Simulation summary

- PtTe₂ in Pa3̄, cubic: GGA-PBE polycrystalline longitudinal elastic wave velocity vl 3.631 km s⁻¹, polycrystalline shear wave velocity 1.734 km s⁻¹, Debye temperature derived from elastic moduli 198.8 K
- MgLu₂Al in Fm3̄m, cubic: MACE-MPA-0 (machine-learned potential) polycrystalline longitudinal elastic wave velocity vl 3.835 km s⁻¹, polycrystalline shear wave velocity 2.223 km s⁻¹, Debye temperature derived from elastic moduli 256.1 K
- wurtzite SiGe in P63mc: GGA-PBE polycrystalline longitudinal elastic wave velocity vl 6.227 km s⁻¹, polycrystalline shear wave velocity 3.817 km s⁻¹, Debye temperature derived from elastic moduli 448.5 K
- awaruite (FeNi₃): PET-OMat-S (machine-learned potential) polycrystalline longitudinal elastic wave velocity vl 5.739 km s⁻¹, polycrystalline shear wave velocity 3.298 km s⁻¹, Debye temperature derived from elastic moduli 490.3 K [observed: FeNi3 (phase not stated): Debye temperature 400 K (calorimetric, approximate value, specific heat)]